SiGe3S4 (C2) / HSE06+D3 (remark: doubtful: the cell and its end members may not have kept one structure) / ΔH_mix relative to SiS (Imma) and GeS (Imma) 0.731 meV/atom